{"compound": "an O vacancy near the interface of amorphous Al2O3 on β-Ga2O3(-201)", "system": "3.4 Å into the amorphous Al2O3 from interface 2, at a site bonded to 3 Al", "method": "r²SCAN", "remark": "one site in one model; shallow levels aren't counted; a nearby site is lower; a lower state of another sort isn't counted; a lower structure may be missing", "stable charge across the gap of β-Ga2O3 [e]": 2}